First-principles data

AgAl₁₆Ti₇O₄₀ (space group Fmm2, no. 42), (111) slab by r2SCAN (remark: may be polar) => γ_surf 1.57 J m⁻²
Cu₃Mo₂O₉ (space group P1̄, no. 2) by HSE06 => net spin moment 0.00 μB per atom
MnOs (space group Pmma, no. 51), transition: Néel by r²SCAN disordered spins => T_N^MFA (disordered-spin method) 1434 K
BaSiN2 (space group Cmce), (001) surface by r2SCAN => semilocal ionization energy 3.50 eV, electron affinity (semilocal DFT) 0.08 eV
ZrNiZn4 (space group R3m), (10-11) surface by the study of adsorption in HSE06 (starting from r²SCAN's structures) => HSE06 ΔE_ads(H) -0.56 eV, HSE06 ΔE_ads(S) -1.42 eV, hydrogen adsorption energy minus sulfur adsorption energy with the HSE06 hybrid functional 0.86 eV
Cr(SO₄)F (space group C2/c, no. 15) by r²SCAN+U => highest magnetic moment on any atom 2.39 Bohr magnetons, saturation magnetic polarisation Js 0.00 T, E(lowest non-FM order) − E(FM) -4 meV per magnetic atom
V₃Ru₄Si (space group Im3̄m, no. 229) by r2SCAN => mass density 9.24 g/cc, energy relative to competing phases 35 meV per atom, crystal binding energy relative to isolated atoms 5.94 eV atom⁻¹, DOS at the Fermi level 0.79 per eV per atom
InGa(BO₃)₂ (space group R3̄, no. 148) by r2SCAN => compression modulus 194 GPa
MAX-phase Ta₂GaC, (0001) slab by r2SCAN => r2SCAN energy change on adsorption of N₂ without dissociation -2.00 eV
Mg₄Te₃Se (space group Pmm2, no. 25) by r²SCAN+rVV10 => net spin moment 0.00 μB per atom
In₃SbS₂ (space group Cmc2₁, no. 36) by r²SCAN+rVV10 => volume per atom 32.8 Å^3/atom
CaRu₂B₂ (space group I4/mmm, no. 139), O interstitial defect (Oᵢ) by r2SCAN => Eb of one added O atom 3.64 eV, relaxation volume Ω_rel of an interstitial oxygen atom -1.4 Å³, M_tot(host cell + one O atom) − M_tot(host cell) 0.00 Bohr magnetons
CsCuTe₃ (space group C2/c, no. 15), wavelength: 589 by HSE06 => real part of the complex refractive index at 589 nm from HSE06 bands 3.15, birefringence at 589 nm from the HSE06 band structure 1.505
Pt₈In (space group I4/mmm, no. 139) by r2SCAN => mass density 19.73 g/cc, energy relative to competing phases 0 meV per atom, crystal binding energy relative to isolated atoms 5.51 eV atom⁻¹, DOS at the Fermi level 1.05 per eV per atom
Zr₃N₂ (space group Immm, no. 71), spin polarisation off by r2SCAN => calculated Eg 0.00 eV
Pb₃Mg₂O₈ (space group P6₃mc, no. 186) by HSE06 => net spin moment 0.00 μB per atom
Be₈Ge₈As₃P₁₂N (space group C2, no. 5) by r²SCANh => net spin moment 0.00 μB per atom
monoclinic ZrMo₂O₈ (space group C2/c, no. 15) by HSEsol => calculated Eg 4.46 eV
BaPtAl6 (space group P4/mmm) by r2SCAN => compression modulus 79 GPa
Sc2AgIn (space group Fm-3m) by r2SCAN => ΔHf -0.43 eV atom⁻¹
Sr₂TeF₂ (space group P3̄m1, no. 164) by r2SCAN => mass density 4.63 g/cc, energy relative to competing phases 111 meV per atom, crystal binding energy relative to isolated atoms 4.77 eV atom⁻¹
CdIn2GeN4 (space group Pmn21), (110) surface by r2SCAN => VBM depth below vacuum 5.26 eV
TaGe₂ (space group P6₂22, no. 180), (112̄1) slab by r2SCAN (remark: on (11−21), next to Ge and Ta) => E_ads(dissociated H₂, adjacent fragments, r2SCAN) -0.13 eV
CePt₂B (space group P6₂22, no. 180) by r2SCAN => ΔHf -0.98 eV atom⁻¹